Simulation summary

compound; space group; method; mean atomic volume [A^3/atom]
Pd3Rh4PtAg4; Cm; BEEF-vdW; 16
ordered NbSe1.75S0.25; P3m1; r2SCAN+rVV10; 22
Rb5CuSb2 (rubidium copper antimonide); R-3m; r2SCAN; 40
V12CoPd3; Fm-3; MACE-MPA-0 (machine-learned potential); 13
V2MoB4 (vanadium molybdenum boride); Immm; r2SCAN; 9
La2Y6AgAu3; I4mm; SOGGA; 26
Ga2Ag2SSe3; C2; SevenNet-l3i5 (machine-learned potential); 25
ordered Nb0.5Ta0.5W; Immm; PBEsol; 16